TiAl2N3 (space group Cmmm) was studied in DFT-HSE06, where its computed electronic band gap equals 0.00 eV.